DFT results

Compound	Symmetry	Method	Shear modulus (VRH average) [GPa]	Young's modulus (Voigt–Reuss–Hill average) [GPa]	Highest zone-center phonon frequency of the computed cell [1/cm]	Alloy formation enthalpy from the P3̄m1 parent compounds Mg₂Ga₂Te₂Se₃ and Mg₂Al₂Te₂Se₃ [meV/atom]	ν_H
ordered Mg₂Al₀.₅Ga₁.₅Te₂Se₃	No. 8	PET-OMAD-S+D3(BJ) (machine-learned potential)	16.48	44.01	366.9	-0.318	0.335